Relaxed structures from a DFT study of interstitial O near the interface of Al2O3 on GaN(0001)

They can include metastable forms and reference structures, such as a clean host or a free molecule. Learned potentials proposed many of the starting structures, and made any amorphous part.

A periodic cell (Al52Ga75H4N75O80), relaxed in r2SCAN:
286
Lattice="11.4785 0 0 -0.4415 11.47 0 -0.3313 -0.3754 23.6772" pbc="T T T"
N 2.674 3.927 0.014
N 0.812 10.039 0.038
N 8.782 2.469 0.128
N 7.764 5.554 0.055
N 6.561 0.173 0.237
N 0.411 1.572 0.199
N 4.708 6.266 0.173
N 1.671 7.042 0.234
N 6.947 8.572 0.164
N 3.907 9.357 0.184
N 10.012 7.909 0.304
N 9.162 10.915 0.286
Ga 5.192 1.482 0.678
Ga 2.2 2.165 0.689
Ga 10.549 2.901 0.743
Ga 7.412 3.761 0.705
Ga 1.375 5.177 0.694
Ga 2.55 10.615 0.741
Ga 4.38 4.445 0.751
O 10.492 4.934 0.806
Ga 6.467 6.788 0.793
Ga 3.454 7.576 0.82
Ga 5.658 9.843 0.835
Ga 10.991 11.277 0.815
Ga 8.311 0.751 0.861
Ga 9.287 6.268 0.932
Ga 0.335 8.323 0.851
Ga 8.653 9.154 0.901
N 5.192 1.445 2.666
N 2.127 2.193 2.662
N 10.527 2.934 2.713
N 7.408 3.745 2.696
N 4.317 4.487 2.713
N 1.242 5.245 2.66
N 2.539 10.622 2.706
N 8.286 0.704 2.786
N 9.522 6.102 2.849
N 6.494 6.807 2.751
N 3.417 7.567 2.755
N 0.339 8.322 2.781
N 8.701 9.122 2.824
N 5.636 9.866 2.771
N 10.957 11.356 2.754
Ga 3.44 0.934 3.343
Ga 5.647 3.216 3.341
Ga 2.545 3.971 3.343
Ga 10.914 4.771 3.26
Ga 6.51 0.192 3.377
Ga 0.37 1.685 3.363
Ga 8.746 2.495 3.372
Ga 7.788 5.515 3.42
Ga 4.736 6.276 3.368
Ga 1.655 7.02 3.374
Ga 10.04 7.853 3.445
Ga 6.941 8.582 3.423
Ga 3.86 9.357 3.378
Ga 0.8 10.102 3.412
Ga 9.176 10.904 3.416
N 6.515 0.185 5.326
N 3.423 0.934 5.303
N 0.35 1.689 5.321
N 8.736 2.476 5.33
N 5.638 3.224 5.3
N 2.533 3.983 5.306
N 10.932 4.758 5.278
N 4.745 6.292 5.32
N 1.652 7.037 5.329
N 3.859 9.355 5.329
N 7.821 5.52 5.355
N 10.055 7.829 5.379
N 6.957 8.593 5.364
N 0.783 10.104 5.354
N 9.18 10.889 5.361
Ga 4.304 4.499 5.926
Ga 9.609 6.022 5.95
Ga 11.389 -0.083 6
Ga 8.286 0.69 5.971
Ga 5.181 1.449 5.953
Ga 2.103 2.201 5.97
Ga 10.511 2.979 5.953
Ga 7.398 3.734 5.967
Ga 1.203 5.254 5.963
Ga 6.511 6.804 5.972
Ga 3.415 7.565 5.952
Ga 0.345 8.321 5.998
Ga 8.733 9.105 5.998
Ga 5.625 9.875 5.97
Ga 2.54 10.63 5.98
N 8.286 0.671 7.924
N 5.166 1.453 7.9
N 2.092 2.2 7.934
N 10.512 2.956 7.925
N 7.404 3.737 7.915
N 4.306 4.512 7.871
N 1.207 5.26 7.944
N 9.602 6.021 7.909
N 6.53 6.819 7.912
N 3.417 7.575 7.904
N 8.756 9.096 7.943
N 5.623 9.886 7.917
N 2.525 10.63 7.928
N -0.08 -0.097 7.955
N 0.344 8.314 7.951
Ga 8.735 2.455 8.541
Ga 5.624 3.235 8.51
Ga 2.561 3.982 8.533
Ga 4.758 6.3 8.494
Ga 6.969 8.621 8.527
Ga 3.854 9.365 8.544
Ga 6.503 0.21 8.562
Ga 3.415 0.931 8.584
Ga 0.338 1.673 8.618
Ga 10.897 4.748 8.57
Ga 7.839 5.529 8.556
Ga 1.669 7.052 8.574
Ga 10.058 7.786 8.584
Ga 0.784 10.086 8.623
Ga 9.189 10.885 8.59
N 5.619 3.255 10.439
N 4.775 6.321 10.418
N 6.474 0.26 10.511
N 3.388 0.923 10.54
N 8.733 2.455 10.48
N 2.592 3.979 10.496
N 10.869 4.743 10.547
N 7.811 5.534 10.521
N 10.062 7.753 10.541
N 6.984 8.67 10.458
N 3.845 9.382 10.486
N 9.212 10.891 10.538
N 0.332 1.638 10.615
N 1.694 7.03 10.561
N 0.793 10.023 10.591
Ga 7.384 3.72 11.047
Ga 1.216 5.217 10.996
Ga 10.466 2.93 11.14
Ga 4.365 4.559 11.071
Ga 6.51 6.87 11.07
Ga 3.486 7.593 11.084
Ga 8.771 9.113 11.099
Ga 5.628 9.929 11.055
Ga 8.271 0.674 11.182
Ga 5.126 1.527 11.177
Ga 2.108 2.214 11.178
Ga 2.529 10.614 11.221
Ga 9.533 6.018 11.271
Ga 0.332 8.237 11.25
Ga -0.515 11.28 11.311
H 8.296 0.618 12.714
O 1.085 5.033 12.828
O 6.604 7.375 12.839
O 7.3 3.365 12.871
O 4.759 4.779 12.923
O 3.906 7.53 12.881
O 9.087 8.972 12.932
O 5.359 10.002 12.874
O 4.729 1.966 12.953
O 1.817 2.441 13.012
O 10.386 3.006 13.082
O 9.052 6.13 13.138
O -0.245 10.741 13.118
O 2.563 10.837 13.113
O 0.223 7.863 13.158
Al 5.592 3.315 13.75
Al 8.163 7.671 13.666
Al 0.511 3.587 13.772
Al 5.327 8.387 13.799
Al 8.713 2.908 13.887
Al 4.042 6.089 13.9
Al 0.835 6.389 13.928
Al 4.182 10.878 13.932
Al 10.581 9.221 14.079
Al 1.133 11.136 14.347
Al 2.867 2.38 14.461
O 8.636 1.326 14.738
O 2.44 6.207 14.724
O -0.275 5.248 14.842
Al 9.355 5.732 14.917
O 6.98 8.617 14.851
O 5.51 0.491 14.997
O 4.118 3.562 15.014
O 4.287 9.419 14.968
O 5.09 6.857 15.064
O 9.64 7.622 15.115
O 3.021 0.758 15.248
O 6.654 2.981 15.216
O 8.966 4.025 15.183
O 0.703 9.596 15.232
O 9.444 10.269 15.233
O 0.418 0.761 15.256
O 1.375 3.133 15.309
Al 10.133 0.533 15.388
Al 7.009 1.176 15.574
O 7.548 5.952 15.677
Al 7.968 9.639 15.939
Al 6.509 7.323 16.13
Al 7.445 4.232 16.279
Al 4.48 0.862 16.501
Al 2.464 6.551 16.455
O 7.224 11.082 16.534
Al 0.605 2.054 16.611
Al -0.093 5.171 16.641
Al 4.293 3.955 16.735
Al 4.109 9.179 16.657
O 10.28 1.62 16.782
O 0.754 6.687 16.783
O 2.639 8.25 16.837
Al 0.955 8.996 16.876
O 9.773 5.828 17.006
Al 9.607 7.615 17.036
O 7.964 8.28 17.093
O 6.141 1.449 17.194
O 5.891 4.527 17.345
O 3.804 2.359 17.362
O 3.195 5.251 17.377
O 5.347 8.061 17.353
O 10.735 8.921 17.445
O 4 10.764 17.449
O 0.171 3.691 17.51
O 8.463 3.851 17.786
Al 7.099 0.331 18.053
Al 9.432 2.446 18.056
O 1.278 1.52 18.266
O 1.54 9.861 18.451
O 8.45 1.133 18.745
Al 9.082 5.36 18.736
O 9.707 7.219 19.023
Al 3.582 2.351 19.135
Al 5.08 7.669 19.063
Al 10.267 9.311 19.131
Al 1.521 -0.01 19.211
Al 0.548 3.125 19.23
Al 5.949 4.658 19.165
O 5.889 10.771 19.249
O 2.346 3.652 19.332
Al 2.924 5.352 19.348
Al 4.078 10.627 19.343
O -0.64 11.024 19.334
O 4.661 5.991 19.393
O 1.646 6.644 19.417
O 3.739 8.792 19.408
O 8.674 10.118 19.364
O 3.385 0.584 19.536
O 10.478 2.221 19.471
O 10.661 4.914 19.605
Al 1.934 8.455 19.636
Al 9.842 0.497 19.682
O 5.051 3.219 19.705
O 7.545 5.25 19.718
Al -0.203 6.671 19.852
Al 7.108 9.688 19.881
O 6.496 8.094 19.951
O 0.119 8.513 20.082
O 1.605 -0.29 21.137
O 0.665 3.43 21.13
O 3.047 5.151 21.284
O 3.982 10.601 21.301
O 9.356 0.633 21.422
O 6.785 1.99 21.398
O 3.517 2.25 21.455
Al 10.675 4.437 21.527
O 2.048 8.633 21.46
Al 5.355 2.924 21.608
O 8.934 3.872 21.593
O 5.82 4.772 21.57
O 10.82 6.338 21.588
O 7.246 9.764 21.648
Al 3.193 0.43 21.686
Al 7.608 5.157 21.681
O 8.033 6.937 21.743
O 4.835 7.628 21.744
O 10.035 9.267 21.742
Al 2.309 3.595 21.794
Al 0.484 9.578 21.767
Al 8.394 2.137 21.929
Al 6.634 8.074 21.904
Al 4.477 5.884 21.994
Al 3.668 8.986 22.007
Al 8.776 10.483 22.147
Al 9.645 7.526 22.154
H 6.275 -0.224 22.893
H 0.046 1.206 22.855
H 1.33 6.729 22.892
N -0.424 4.048 23.385
N 3.136 0.491 23.638
N 5.334 2.853 23.662

A periodic cell (Al52Ga75H4N75O80), relaxed in r2SCAN:
286
Lattice="11.4785 0 0 -0.4415 11.47 0 -0.3313 -0.3754 23.6772" pbc="T T T"
N 0.785 10.095 0.035
N 8.738 2.455 0.085
N 2.533 4.017 0.098
N 10.971 4.782 0.146
N 7.807 5.574 0.094
N 6.528 0.193 0.239
N 0.334 1.689 0.19
N 4.718 6.292 0.199
N 6.933 8.594 0.174
N 3.886 9.385 0.205
N 1.669 7.071 0.264
N 10.032 7.833 0.295
N 9.148 10.884 0.294
Ga 7.357 3.768 0.648
Ga 5.152 1.507 0.675
Ga 2.153 2.204 0.707
Ga 10.472 3.008 0.765
Ga 4.314 4.484 0.77
Ga 1.227 5.249 0.823
Ga 9.564 6.005 0.808
Ga 6.515 6.8 0.816
Ga 3.454 7.598 0.843
Ga 0.327 8.366 0.838
Ga 2.528 10.647 0.751
Ga 10.96 11.342 0.8
Ga 8.294 0.737 0.857
Ga 8.67 9.082 0.9
Ga 5.644 9.861 0.851
N 5.176 1.458 2.666
N 2.104 2.213 2.677
N 10.494 2.978 2.719
N 7.393 3.74 2.664
N 4.303 4.504 2.728
N 2.528 10.637 2.716
N 10.945 11.383 2.742
N 8.28 0.702 2.781
N 1.224 5.274 2.76
N 9.607 6.023 2.761
N 6.511 6.811 2.765
N 3.422 7.58 2.775
N 0.342 8.341 2.773
N 8.712 9.098 2.819
N 5.634 9.874 2.782
Ga 3.425 0.95 3.348
Ga 5.641 3.229 3.335
Ga 6.498 0.204 3.376
Ga 0.345 1.706 3.361
Ga 8.719 2.497 3.371
Ga 2.544 3.985 3.371
Ga 10.934 4.755 3.39
Ga 7.83 5.51 3.36
Ga 4.746 6.288 3.378
Ga 1.659 7.056 3.407
Ga 10.049 7.809 3.399
Ga 6.944 8.588 3.426
Ga 3.855 9.374 3.386
Ga 0.785 10.122 3.408
Ga 9.172 10.893 3.403
N 6.511 0.191 5.323
N 3.418 0.943 5.307
N 0.341 1.698 5.319
N 8.733 2.477 5.328
N 5.639 3.232 5.296
N 2.534 3.988 5.327
N 10.936 4.753 5.344
N 7.84 5.522 5.315
N 4.748 6.297 5.327
N 10.054 7.813 5.347
N 3.858 9.365 5.334
N 9.177 10.887 5.349
N 1.654 7.048 5.352
N 6.958 8.598 5.363
N 0.776 10.111 5.351
Ga 4.31 4.504 5.933
Ga 11.383 -0.078 5.996
Ga 8.282 0.689 5.966
Ga 5.18 1.456 5.953
Ga 2.097 2.206 5.978
Ga 10.502 2.967 5.982
Ga 7.401 3.744 5.957
Ga 1.217 5.264 5.993
Ga 9.603 6.027 5.969
Ga 6.524 6.801 5.956
Ga 3.422 7.574 5.962
Ga 0.336 8.326 5.994
Ga 8.739 9.098 5.982
Ga 5.626 9.88 5.968
Ga 2.536 10.637 5.981
N 8.288 0.672 7.918
N 5.169 1.454 7.898
N 2.091 2.201 7.938
N 10.513 2.953 7.942
N 7.409 3.741 7.906
N 4.31 4.513 7.876
N 9.602 6.022 7.919
N 6.536 6.817 7.9
N 3.42 7.577 7.908
N 0.341 8.315 7.946
N 8.76 9.093 7.93
N 5.626 9.886 7.913
N 2.527 10.632 7.927
N -0.081 -0.093 7.95
N 1.212 5.262 7.963
Ga 8.733 2.454 8.545
Ga 5.63 3.236 8.51
Ga 2.567 3.98 8.543
Ga 4.763 6.303 8.492
Ga 6.972 8.62 8.519
Ga 3.858 9.367 8.543
Ga 6.506 0.207 8.559
Ga 3.418 0.934 8.585
Ga 0.343 1.67 8.63
Ga 10.899 4.749 8.58
Ga 7.837 5.53 8.56
Ga 1.671 7.058 8.579
Ga 10.06 7.789 8.588
Ga 0.784 10.085 8.614
Ga 9.188 10.882 8.582
N 5.628 3.253 10.437
N 4.777 6.322 10.413
N 6.483 0.253 10.505
N 3.397 0.925 10.538
N 8.738 2.453 10.482
N 2.598 3.975 10.503
N 7.81 5.534 10.522
N 10.066 7.753 10.541
N 6.984 8.668 10.451
N 3.851 9.377 10.481
N 9.213 10.887 10.527
N 0.342 1.634 10.625
N 10.872 4.743 10.554
N 1.694 7.029 10.562
N 0.798 10.018 10.576
Ga 1.222 5.215 11.001
Ga 10.473 2.928 11.143
Ga 7.39 3.72 11.051
Ga 4.374 4.559 11.068
Ga 6.506 6.871 11.072
Ga 3.486 7.59 11.087
Ga 8.769 9.11 11.093
Ga 5.628 9.927 11.065
Ga 8.276 0.67 11.179
Ga 5.142 1.521 11.173
Ga 2.12 2.212 11.195
Ga 2.535 10.611 11.202
Ga 9.532 6.019 11.272
Ga 0.336 8.236 11.251
Ga -0.514 11.269 11.296
H 8.306 0.611 12.712
O 1.106 5.021 12.831
O 6.58 7.389 12.836
O 7.321 3.366 12.875
O 4.781 4.78 12.91
O 3.884 7.515 12.887
O 9.074 8.957 12.921
O 5.331 10.011 12.879
O 4.785 1.932 12.955
O 1.842 2.446 13.034
O 10.401 2.998 13.081
O 9.03 6.123 13.13
O -0.252 10.697 13.088
O 2.554 10.83 13.082
O 0.224 7.846 13.159
Al 5.614 3.308 13.743
Al 8.14 7.668 13.661
Al 0.522 3.58 13.787
Al 5.293 8.398 13.806
Al 8.734 2.897 13.884
Al 4.037 6.072 13.908
Al 0.843 6.371 13.931
Al 4.159 10.918 13.944
Al 10.571 9.191 14.064
Al 1.137 11.123 14.291
Al 2.869 2.387 14.501
O 8.666 1.322 14.741
O 2.435 6.193 14.746
O -0.283 5.225 14.823
Al 9.347 5.726 14.902
O 6.968 8.625 14.854
O 5.562 0.467 15.016
O 4.132 3.594 14.982
O 4.248 9.432 14.97
O 5.084 6.861 15.061
O 9.652 7.612 15.092
O 3.08 0.73 15.196
O 0.434 0.775 15.156
O 6.666 2.974 15.224
O 8.989 4.008 15.187
O 0.718 9.615 15.224
O 9.45 10.234 15.216
Al 10.159 0.492 15.352
O 1.38 3.134 15.351
Al 7.046 1.172 15.594
O 7.535 5.936 15.647
Al 7.965 9.639 15.947
Al 6.506 7.316 16.119
Al 7.48 4.213 16.29
Al 4.526 0.84 16.498
Al 2.434 6.488 16.493
Al 0.642 1.961 16.618
Al -0.152 5.057 16.628
O 7.278 11.098 16.571
Al 4.353 3.964 16.705
Al 4.075 9.166 16.659
O 10.338 1.434 16.819
O 2.599 8.211 16.834
O 0.759 6.487 16.889
Al 0.986 9.087 16.881
O 9.736 5.818 16.961
Al 9.623 7.599 16.998
O 7.976 8.26 17.077
O 6.175 1.448 17.211
O 3.842 2.368 17.267
O 5.337 8.065 17.343
O 5.934 4.523 17.352
O 3.244 5.213 17.394
O 10.779 8.872 17.423
O -0.01 3.542 17.5
O 3.989 10.76 17.462
O 8.519 3.811 17.793
Al 9.612 2.457 18.029
Al 7.176 0.385 18.089
O 1.551 1.358 18.068
O 1.569 9.843 18.461
Al 9.069 5.358 18.7
O 8.532 1.194 18.775
Al 3.307 2.315 18.946
O 9.696 7.215 19.013
Al 5.064 7.687 19.052
Al 10.265 9.258 19.103
Al 1.536 -0.034 19.184
Al 5.882 4.639 19.165
O 2.153 3.674 19.306
O 8.68 10.091 19.327
O 5.915 10.819 19.257
O -0.615 10.966 19.283
O 10.688 2.107 19.449
Al 0.337 3.471 19.392
O 10.721 4.957 19.434
Al 2.934 5.32 19.361
O 4.65 6.016 19.394
O 1.683 6.641 19.449
O 3.746 8.822 19.421
Al 4.1 10.661 19.361
O 3.402 0.61 19.606
Al 1.946 8.445 19.646
Al 9.895 0.454 19.659
O 4.818 3.276 19.668
O 7.517 5.22 19.72
Al -0.184 6.658 19.821
Al 7.111 9.697 19.864
O 6.464 8.119 19.954
O 0.12 8.49 20.073
O 1.578 -0.28 21.128
O 9.423 3.218 21.086
O 6.722 2.079 21.346
O 0.596 3.663 21.3
O 3.03 5.153 21.297
O 3.976 10.63 21.334
O 9.34 0.521 21.388
O 2.032 8.651 21.472
O 3.413 2.299 21.558
Al 5.237 2.949 21.558
O 5.734 4.812 21.553
Al 7.436 5.332 21.618
O 10.791 6.309 21.558
O 7.213 9.799 21.638
Al 3.16 0.469 21.671
O 7.977 7.031 21.732
O 10.03 9.233 21.74
O 4.801 7.664 21.764
Al 0.471 9.592 21.758
Al 8.338 1.959 21.876
Al 2.259 3.657 21.893
Al 10.639 4.499 21.933
Al 6.579 8.146 21.922
O 8.783 4.263 21.989
Al 4.421 5.931 22.023
Al 3.641 9.025 22.03
Al 9.63 7.508 22.147
Al 8.77 10.421 22.159
H -0.018 1.292 22.845
H 6.228 -0.225 22.896
H 1.336 6.718 22.921
N 5.258 2.887 23.648
N 3.085 0.525 23.651

A periodic cell (Al52Ga75H4N75O80, charge +2), relaxed in r2SCAN:
286
Lattice="11.4785 0 0 -0.4415 11.47 0 -0.3313 -0.3754 23.6772" pbc="T T T"
N 0.798 10.117 0.021
N 8.75 2.416 0.088
N 2.525 4.012 0.062
N 10.933 4.801 0.109
N 6.532 0.196 0.224
N 0.32 1.712 0.184
N 4.758 6.264 0.174
N 1.674 7.071 0.244
N 6.961 8.603 0.168
N 3.903 9.369 0.182
N 10.088 7.902 0.296
N 9.167 10.883 0.268
N 7.961 5.924 0.504
Ga 5.095 1.448 0.677
Ga 2.144 2.205 0.694
Ga 7.243 3.411 0.724
Ga 2.539 10.633 0.739
Ga 8.314 0.684 0.85
Ga 10.466 3.022 0.78
Ga 4.295 4.47 0.766
Ga 1.239 5.242 0.788
Ga 3.457 7.585 0.816
Ga 0.381 8.415 0.839
Ga 5.645 9.875 0.833
Ga 10.971 11.357 0.791
Ga 9.827 6.13 0.94
Ga 6.38 6.947 0.949
Ga 8.695 9.108 0.908
N 7.388 3.746 2.646
N 5.176 1.459 2.662
N 2.106 2.217 2.666
N 10.495 2.994 2.723
N 4.299 4.512 2.722
N 1.222 5.277 2.733
N 2.539 10.638 2.703
N 10.95 11.391 2.733
N 8.284 0.708 2.772
N 9.648 6.053 2.838
N 6.488 6.845 2.848
N 3.426 7.578 2.753
N 0.355 8.355 2.772
N 8.719 9.11 2.826
N 5.641 9.882 2.766
Ga 3.421 0.949 3.349
Ga 5.617 3.232 3.349
Ga 6.499 0.209 3.379
Ga 0.352 1.709 3.362
Ga 8.732 2.494 3.384
Ga 2.54 3.986 3.367
Ga 10.964 4.747 3.431
Ga 7.835 5.53 3.361
Ga 4.718 6.288 3.416
Ga 1.663 7.059 3.402
Ga 10.071 7.859 3.447
Ga 3.861 9.373 3.381
Ga 0.798 10.136 3.411
Ga 9.183 10.908 3.414
Ga 6.952 8.63 3.466
N 6.513 0.197 5.32
N 3.419 0.949 5.302
N 0.342 1.705 5.314
N 8.734 2.484 5.325
N 5.641 3.238 5.295
N 2.534 3.994 5.32
N 7.844 5.527 5.307
N 4.743 6.3 5.346
N 1.657 7.053 5.345
N 3.862 9.368 5.327
N 0.78 10.12 5.348
N 10.944 4.757 5.364
N 10.059 7.83 5.375
N 6.964 8.614 5.387
N 9.181 10.899 5.353
Ga 4.306 4.505 5.945
Ga 11.388 -0.07 6.003
Ga 8.282 0.695 5.975
Ga 5.18 1.459 5.956
Ga 2.097 2.211 5.98
Ga 10.505 2.969 5.994
Ga 7.402 3.752 5.964
Ga 1.227 5.273 6.007
Ga 9.606 6.036 5.98
Ga 6.525 6.809 5.963
Ga 3.42 7.584 5.973
Ga 0.348 8.337 6.008
Ga 8.744 9.117 6.009
Ga 5.622 9.891 5.983
Ga 2.54 10.642 5.982
N -0.078 -0.09 7.95
N 8.29 0.677 7.919
N 5.172 1.457 7.895
N 2.093 2.205 7.933
N 10.515 2.956 7.943
N 7.412 3.746 7.905
N 4.312 4.514 7.878
N 9.603 6.027 7.921
N 6.54 6.821 7.9
N 3.422 7.582 7.91
N 8.763 9.102 7.944
N 5.626 9.893 7.919
N 2.528 10.634 7.924
N 1.217 5.266 7.966
N 0.347 8.318 7.95
Ga 5.634 3.236 8.515
Ga 2.571 3.981 8.55
Ga 4.767 6.306 8.496
Ga 6.974 8.623 8.53
Ga 6.509 0.212 8.569
Ga 3.421 0.935 8.585
Ga 0.347 1.671 8.635
Ga 8.736 2.458 8.552
Ga 10.903 4.753 8.587
Ga 7.84 5.534 8.57
Ga 1.676 7.061 8.592
Ga 10.065 7.793 8.598
Ga 3.859 9.37 8.552
Ga 0.787 10.09 8.623
Ga 9.193 10.89 8.596
N 5.63 3.252 10.435
N 4.78 6.324 10.412
N 6.486 0.258 10.51
N 3.398 0.923 10.531
N 8.742 2.455 10.481
N 2.603 3.975 10.499
N 7.812 5.536 10.523
N 10.067 7.756 10.542
N 6.985 8.671 10.455
N 3.852 9.379 10.481
N 9.216 10.893 10.535
N 0.343 1.634 10.618
N 10.876 4.747 10.553
N 1.698 7.032 10.563
N 0.797 10.021 10.578
Ga 1.226 5.217 11.003
Ga 10.478 2.931 11.145
Ga 7.391 3.723 11.053
Ga 4.376 4.561 11.071
Ga 6.506 6.872 11.081
Ga 3.488 7.593 11.094
Ga 8.769 9.116 11.102
Ga 5.628 9.931 11.073
Ga 8.276 0.678 11.189
Ga 5.136 1.523 11.177
Ga 2.12 2.211 11.189
Ga 2.533 10.611 11.208
Ga 9.535 6.024 11.278
Ga 0.337 8.239 11.26
Ga -0.512 11.275 11.312
H 8.314 0.615 12.722
O 1.123 5.019 12.826
O 6.584 7.39 12.839
O 7.32 3.344 12.865
O 4.805 4.786 12.901
O 3.895 7.516 12.887
O 9.077 8.964 12.923
O 5.331 10.016 12.88
O 4.754 1.939 12.952
O 1.835 2.432 13.017
O 10.411 2.994 13.074
O 9.037 6.132 13.125
O -0.248 10.704 13.099
O 2.552 10.818 13.077
O 0.229 7.843 13.152
Al 5.614 3.304 13.735
Al 8.144 7.673 13.663
Al 0.534 3.578 13.779
Al 5.299 8.404 13.807
Al 8.741 2.888 13.873
Al 4.056 6.07 13.905
Al 0.862 6.375 13.923
Al 4.152 10.918 13.946
Al 10.576 9.19 14.072
Al 1.145 11.108 14.305
Al 2.887 2.365 14.462
O 2.453 6.19 14.738
O 8.681 1.324 14.754
O -0.263 5.226 14.812
Al 9.365 5.73 14.892
O 6.971 8.628 14.852
O 5.57 0.467 15.004
O 4.127 3.592 14.954
O 4.253 9.434 14.969
O 5.086 6.864 15.072
O 9.657 7.623 15.085
O 3.095 0.706 15.176
O 0.457 0.758 15.195
O 6.663 2.963 15.209
O 8.978 4.022 15.154
O 0.725 9.586 15.221
O 9.458 10.242 15.222
O 1.402 3.122 15.328
Al 10.177 0.497 15.367
Al 7.05 1.171 15.59
O 7.549 5.951 15.655
Al 7.968 9.647 15.935
Al 6.513 7.324 16.121
Al 7.464 4.219 16.246
Al 4.53 0.835 16.483
Al 2.461 6.505 16.476
Al 0.657 1.992 16.618
Al -0.1 5.097 16.608
O 7.267 11.094 16.565
Al 4.313 3.951 16.674
Al 4.098 9.172 16.656
O 10.355 1.468 16.828
O 0.768 6.574 16.835
O 9.773 5.831 16.931
O 2.638 8.213 16.857
Al 0.989 9.027 16.87
Al 9.626 7.618 16.984
O 7.983 8.28 17.079
O 6.16 1.443 17.21
O 3.807 2.353 17.233
O 5.895 4.518 17.295
O 3.198 5.189 17.393
O 5.357 8.077 17.355
O 10.773 8.893 17.424
O 0.071 3.593 17.49
O 3.999 10.759 17.468
O 8.518 3.812 17.728
Al 9.535 2.435 18.012
Al 7.14 0.351 18.079
O 1.541 1.407 18.127
O 1.562 9.83 18.46
Al 9.095 5.36 18.607
O 8.489 1.173 18.763
Al 3.23 2.286 18.895
O 9.69 7.209 18.997
Al 5.831 4.633 19.088
Al 5.078 7.678 19.053
Al 10.277 9.301 19.092
Al 1.539 -0.045 19.186
Al 2.912 5.317 19.348
O 5.92 10.77 19.266
O -0.625 11.019 19.276
Al 0.306 3.471 19.359
O 2.131 3.671 19.371
O 10.703 4.958 19.44
O 4.626 6.013 19.372
O 1.658 6.635 19.445
O 8.692 10.109 19.378
Al 4.1 10.65 19.358
O 10.565 2.195 19.472
O 7.503 5.222 19.547
O 3.759 8.809 19.456
O 3.395 0.594 19.601
O 4.783 3.258 19.612
Al 1.945 8.438 19.642
Al 9.871 0.492 19.664
Al -0.206 6.669 19.808
Al 7.122 9.648 19.86
O 6.514 8.045 19.953
O 0.109 8.504 20.076
O 1.572 -0.294 21.121
O 6.734 2.135 21.338
O 0.526 3.612 21.312
O 3.051 5.139 21.3
Al 7.603 5.05 21.329
O 3.983 10.628 21.337
O 9.325 0.616 21.402
O 5.796 4.776 21.434
O 3.408 2.284 21.549
Al 5.204 2.937 21.453
O 8.984 3.831 21.459
O 2.036 8.634 21.472
Al 3.155 0.455 21.648
O 10.774 6.313 21.555
O 7.255 9.704 21.64
O 10.018 9.228 21.746
Al 0.471 9.578 21.744
Al 2.232 3.641 21.833
O 7.991 6.786 21.8
O 4.834 7.63 21.762
Al 8.36 2.118 21.856
Al 10.602 4.519 21.878
Al 6.628 8.024 21.889
Al 4.485 5.888 21.973
Al 3.664 9.001 21.992
Al 9.612 7.498 22.143
Al 8.77 10.456 22.12
H -0.033 1.317 22.839
H 6.225 -0.218 22.879
H 1.339 6.731 22.901
O 7.394 4.602 23.301
N 3.059 0.51 23.637
N 5.192 2.828 23.646
